First-principles data

We ran r²SCAN+D3(BJ) on VPtS4 (P2/m, No. 10) (at a pressure of 2 GPa) and found that its density of states within about 0.2 eV of the Fermi level is 0.441 states/eV per atom, its spin polarisation near the Fermi level is 60.59 % and its largest spin moment on one atom is 1.216 μB.